| formula | symmetry | case | functional | remark | result | observed |
|---|---|---|---|---|---|---|
| hcp Ni | P6₃/mmc, #194 | +1.5% shear strain between [1-100] and [11-20] | hybrid DFT (HSE06) | doubtful: the cell isn't fully relaxed | magnetization M 0.9 μ_B/atom | unstrained Ni (Fm-3m): saturation moment per atom = 0.606 μB (at absolute zero) |
| Ni4Zn3Al | I4/mmm | - | DFT (r2SCAN) | - | cell length a 3.788 Å; cell parameter along the c axis 12.94 Å; theoretical density 8.186 g/cc; average nearest-neighbor distance 2.484 Å; shortest Al–X distance (X in the first shell) 2.479 Å; longest Al bond length in the first coordination shell 2.679 Å | - |
| Ni₂AgGa₂ | P-3m1, #164 | on the lattice of Pt2AgGa2 | hybrid DFT (HSE06) | without LO-TO splitting | ω_max(Γ) 161 cm^-1 | - |
| Zr₃TiS₈ | R-3m, #166 | at 4 GPa | r2SCANh | - | calculated smallest valence-to-conduction band gap at the same k-point 0.776 eV | - |
| Cu₂CdGeSe₃S | P1, #1 | - | DFT (r2SCAN) | doubtful: the gap is so narrow that the bands may be inverted | electron effective mass 0.06 m_e | - |
| TiFe₃Al₂ | P4/mmm, #123 | - | WC | - | electronic DOS in a window of about ±0.2 eV centered on the Fermi energy 0.970 states/eV per atom; spin polarization near E_F -54.59 %; highest spin moment of any atom 0.910 μ_B | - |
| InGa2P3 | C2221 | - | PET-OMat-S (machine-learned potential) | - | Tr(κ_L)/3 at room temperature 35.19 W/m·K; Tr(κ_L)/3 at room temperature with zero isotopic mass variance 36.17 W/m·K | - |
| CaBi₂S₃O | Cm, #8 | - | DFT (r2SCAN) | - | volume per atom 25 Å3/atom | - |
| MoCo₃ | I4/mmm, #139 | - | DFT (PBEsol) | - | electronic DOS in a window of about ±0.4 eV centered on the Fermi energy 1.138 states/eV per atom; spin polarization near E_F -15.40 %; highest spin moment of any atom 0.961 μ_B | - |
| Y₅Si₂O₁₂ | C2/m, #12 | - | BEEF-vdW | - | electronic DOS in a window of about ±0.4 eV centered on the Fermi energy 0.537 states/eV per atom | - |
| MgS | P4₂/mnm, #136 | +1% biaxial strain in the (110) plane | DFT (PBEsol) | - | lowest zone-center optical phonon frequency (negative if imaginary) 44.06 cm^-1; Tr(κ_L)/3 at room temperature 15.73 W/m·K; lattice thermal conductivity κ_⊥ (normal to c) at room temperature 13.93 W/m·K; lattice contribution to the c-axis thermal conductivity at room temperature 19.33 W/m·K; Tr(κ_L)/3 at room temperature with zero isotopic mass variance 16.18 W/m·K | - |
| Ta₂Mn | P2₁/m, #11 | - | MS-B86bl | - | volume per atom 15 Å3/atom | - |
| Cs₂Na₃LiAs₂ | Pm, #6 | - | hybrid DFT (HSE06) | - | calculated band gap 0.8 eV | - |
| BeHg2Zn2Se5 | I-4m2 | +1.2% uniaxial strain along [100] | PET-OMAD-S+D3(BJ) (machine-learned potential) | without LO-TO splitting | ω_max(Γ) 481 cm^-1 | - |
| VMo₂AlC₂ | P6₃/mmc, #194 | - | DFT (PBEsol) | - | volume per atom 12 Å3/atom | - |
| AlZrIn₆ | P4/mmm, #123 | - | MGGAC | - | electronic DOS in a window of about ±0.2 eV centered on the Fermi energy 0.381 states/eV per atom | - |
| Sc2InAlN4 | Cmmm | -3% biaxial strain in the (100) plane | PBEsol on HSE06 bands with spin–orbit coupling | - | isotropic average of the electron mobility at room temperature 335.3 cm² V⁻¹ s⁻¹; out-of-plane component of the electron mobility μ_n under in-plane strain (300 K) 491.0 cm² V⁻¹ s⁻¹; p-type carrier mobility at room temperature (orientational average) 310.4 cm² V⁻¹ s⁻¹; μ_p (∥ strained plane, avg., 300 K) 347.8 cm² V⁻¹ s⁻¹; hole mobility perpendicular to the strained plane at room temperature 235.5 cm² V⁻¹ s⁻¹ | - |
| TaMoSi | P-62m, #189 | - | AM05 | - | electronic DOS in a window of about ±0.2 eV centered on the Fermi energy 0.352 states/eV per atom | - |
| ZrIrCoAl | F-43m, #216 | - | PBEsol+SOC | - | magnetization M 0.2 μ_B/atom | - |
| RbNaSn2Cl6 | R3 | - | DFT (PBEsol) | - | lowest zone-center optical phonon frequency (negative if imaginary) 47.15 cm^-1; relative permittivity ε_r (electronic contribution, averaged over directions) 3.869; orientationally averaged refractive index in the long-wavelength limit 1.967; optical birefringence (extraordinary minus ordinary) -0.016 | - |
| W2SO5 | P4mm | +1% biaxial strain in the (110) plane | DFT (PBEsol) | doubtful: it relaxed to a cell whose proportions differ from the given one's by over 8% | lowest zone-center optical phonon frequency (negative if imaginary) -64.77 cm^-1 | - |
| SrCdCu2As2 | P-3m1 | - | optB86b-vdW+U | - | electronic DOS in a window of about ±0.2 eV centered on the Fermi energy 0.132 states/eV per atom | - |
| LaAuIn2Si | Imm2 | - | DFT (PBEsol) | - | electronic DOS in a window of about ±0.2 eV centered on the Fermi energy 0.307 states/eV per atom | - |
| Sc2NiAl | P4/mmm | - | LAK | - | electronic DOS in a window of about ±0.2 eV centered on the Fermi energy 0.534 states/eV per atom; average v_F 3.729 10⁵ m/s | - |